Calculated properties

At the HSE level, Ra2ZnTeO6 (space group Fm-3m) (remark: doubtful) shows a reciprocal of the direction-averaged inverse hole effective mass of 1.856 m0.
According to evGW0@r²SCAN, In3GaAlN5 (space group R3m) (+3% biaxial strain in the (10-10) plane) has a theoretical band gap of 0.55 eV.